Simulation summary

We ran r²SCAN on the (011̄1) facet of Al₂SrH₂ (P3̄m1) (H termination above Al) and found that its tensile surface stress averaged over directions is 0.4 N/m.
We ran r²SCAN on the (101̄0) facet of RuScP (P6̄2m) (Sc termination above P) and found that its tensile surface stress averaged over directions is 3.0 N/m.
We ran r²SCAN on the (0 0 1) facet of Pd₂BaS₄ (P2₁/m) (a half layer of Ba₂S₂ termination above S) and found that its tensile surface stress averaged over directions is 0.7 N/m.
We ran r²SCAN on the (1 1 0) facet of Al₂₀Ti₂La (Fd3̄m) (1.5 Al (out of 5 Al) termination above a half layer of TiAl, 2 Al, 3.5 Al (out of 5 Al) and LaTiAl₅) and found that its tensile surface stress averaged over directions is 1.5 N/m.
When the (0 1 1) facet of Ga₂Co₃Ge₂ (Immm) (Ga termination above Co) is calculated with r²SCAN, the tensile surface stress averaged over directions is 3.1 N/m.
We ran r²SCAN on the (1 0 1) facet of MoSi2-type Ni₂Ta (Ni termination above Ta) and found that its tensile surface stress averaged over directions is 2.5 N/m.
When the (101̄0) facet of Rh₃W (P6₃/mmc) (2 Rh termination above WRh) is calculated with r²SCAN, the tensile surface stress averaged over directions is 2.4 N/m.
We ran r²SCAN on the (1 1 0) facet of VAs (Cmcm) (As termination above 2 V) and found that its tensile surface stress averaged over directions is 0.5 N/m.
We ran r²SCAN on the (0 0 1) facet of Al₂BaGe₂ (I4/mmm) (a half layer of Ba termination above Ge) and found that its tensile surface stress averaged over directions is -0.1 N/m.
We ran r²SCAN on the (101̄0) facet of AlZr₅Sb₃ (P6₃/mcm) (Sb termination above Zr) and found that its tensile surface stress averaged over directions is 2.3 N/m.
When the (0 1 3) facet of Mg₆Ge₂Si (Immm) (3 Mg termination above Ge₂Si) is calculated with r²SCAN, the tensile surface stress averaged over directions is 0.6 N/m.
We ran r²SCAN on the (1 2 0) facet of wurtz-stannite MnCu₂SiS₄ (CuS termination above MnS and S) and found that its tensile surface stress averaged over directions is -0.1 N/m.